zinc-blende CdTe (F-43m), tin substitutional on cadmium (SnCd), charge +2, atom: Cd with 4 Te at 2.81 to 2.96 Å, 4.7 Å from the defect | HSE06 ΔSCF on r2SCAN geometries (remark: such values missed their lab check, which had only other elements) | Cd 3d BE shift vs. pristine crystal: 0.59 eV